When Si2Cl6 on the Ti-ended clean TiN(111) slab (molecularly adsorbed at 1.08 per nm²) is calculated with r2SCAN+rVV10 (remark: the slab's magnetism is unchecked; the slab's magnetism is probably much exaggerated; at best metastable, as a reacted form is lower in r2SCAN+rVV10), the shortest Cl(adsorbate)-Ti(surface) bond length is 2.63 Å, the largest Δd(Si-Cl) on adsorption is 0.041 Å and the largest change in Si-Si bond length on adsorption is 0.009 Å.
When PCl3 on an initially clean TiO2(101) surface, anatase polymorph (molecularly adsorbed at 0.86 per nm²) is calculated with r2SCAN+rVV10 (remark: at best metastable, as a reacted form is lower in r2SCAN+rVV10), the shortest Cl(adsorbate)-Ti(surface) bond length is 2.95 Å and the largest Δd(P-Cl) on adsorption is 0.035 Å.